Simulation summary

formula; space group; system; theory; result; experiment
Se5S; P1; -2% uniaxial strain along [001]; rev-vdW-DF2; calculated Eg^dir 0.765 eV; -
VZrCN; P3m1; -; GGA-PBEsol; "DOS near EF (about ±0.2 eV) 0.766 states/eV per atom; mean Fermi velocity ⟨vF⟩ 2.433 10⁵ m/s; spin polarization around the Fermi energy -8.49 %; maximum local spin moment 0.271 μB"; -
NiAs-type chromium monotelluride; -; spin-restricted; GGA-PBE; DOS near EF (about ±0.4 eV) 1.035 states/eV per atom; -
SnGeSi2O8; Pm; -; r²SCAN; formation energy per atom -2.29 eV/atom; -
Si5Ge3Sn2; R3m; at 1 GPa; LDA; DOS near EF (about ±0.2 eV) 0.148 states/eV per atom; -
titanium dioxide; P3121; under an applied pressure of 5 GPa; TPSS; calculated Eg^dir 3.953 eV; TiO2 (anatase, I41/amd) at ambient pressure: smallest direct gap = 3.5 eV
Hg2AuBi; F-43m; -; GGA-PBE; "DOS near EF (about ±0.2 eV) 0.548 states/eV per atom; mean Fermi velocity ⟨vF⟩ 7.693 10⁵ m/s"; -
TiTaAg2; P4/mmm; -; PET-OMat-S (machine-learned potential); B0 125 GPa; -
ordered Hf0.5Zr0.5O2; Pc; under an applied pressure of 5 GPa; GGA-PBEsol; mean atomic volume 11.2 A^3/atom; -
B2 MnNi; -; with the lattice vectors of MnZn; GGA-PBE; "DOS near EF (about ±0.2 eV) 0.760 states/eV per atom; mean Fermi velocity ⟨vF⟩ 3.732 10⁵ m/s; spin polarization around the Fermi energy -49.87 %; maximum local spin moment 3.542 μB"; -
marcasite-type iron diphosphide; Pnnm; -; r²SCAN; lowest q = 0 optical phonon frequency ν_opt (minus sign if imaginary) 223.4 1/cm; -
ordered Hf0.75Zr0.25O2; P1; sheared by +1.5% between the [010] and [001] axes; r²SCAN; average electron effective mass 1.47 m0; -